At the vdW-DF2 level, RuCoAl2 (space group Cmmm) shows an average DOS within approximately ±0.2 eV of the Fermi level of 0.585 states/eV per atom.

According to DFT-HSE06, CCuLa₂Rh (space group P4/mmm, tetragonal) has an average DOS within approximately ±0.2 eV of the Fermi level of 0.348 states/eV per atom, a Voigt–Reuss–Hill shear modulus of 41.73 GPa, a Young's modulus E in the Hill approximation of 109.1 GPa, an elastic constant C11 of 169.5 GPa, an elastic constant C12 of 38.95 GPa and an elastic constant C13 of 36.29 GPa.